DFT results

Formula	Symmetry	System	Functional	Energy per unit area to pull the two half-crystals rigidly apart by 0.25 Å [J/m2]	Energy per unit area to pull the two half-crystals rigidly apart by 0.45 Å [J/m2]	Energy per unit area to pull the two half-crystals rigidly apart by 0.65 Å [J/m2]	Energy per unit area to pull the two half-crystals rigidly apart by 0.9 Å [J/m2]	Energy per unit area to pull the two half-crystals rigidly apart by 1.4 Å [J/m2]	Energy per unit area to pull the two half-crystals rigidly apart by 2.2 Å [J/m2]
Cu	Fm-3m	(111) cleavage with Ag replacing Cu atoms at the fracture plane, Γ_Ag = 2.01 nm⁻² (1 per 9 primitive 2D cells), cell charge q = 0, cleaved between atomic planes spaced by 2.06 Å	DFT (r2SCAN)	0.266	0.666	1.083	1.546	2.213	2.740